We ran PBEsol at r2SCAN's lattice on a nitrogen substitutional paired with interstitial oxygen (N_Si–Oᵢ) in c-elemental silicon (charge +1, Cs symmetry, local vibrational mode: the highest of 3, an asymmetric Si-O-Si stretch) and found that its harmonic mode frequency ω (64-site supercell, Brillouin zone sampled at one point) is 1057 1/cm.